Formula & Space group & Functional & Result \\
\hline
Ca2Rh2Al & C2/c & DFT (r2SCAN) & elastic modulus c11 129 GPa; elastic modulus c12 55.7 GPa; elastic modulus c13 70.7 GPa; elastic modulus c22 104 GPa; elastic modulus c23 50.7 GPa; elastic modulus c33 131 GPa \\
NbMoPd4 & #47 & DFT (r2SCAN) & ⟨q_Bader⟩(Nb) 1.23 e; ⟨q_Bader⟩(Mo) 0.85 e; ⟨q_Bader⟩(Pd) -0.52 e \\
Na3LaMn3O3(AsO4)3 & #176 & r2SCAN+U & Curie temp. 44 K; mean-field critical temperature 146 K; Curie–Weiss θ 146 K; bandwidth of spin-wave excitations 39 meV; magnon stiffness constant D 18 meV Å²; exchange stiffness 0.26 pJ/m \\
Sc4P3S & #221 & DFT (r2SCAN) & bulk modulus K 105 GPa \\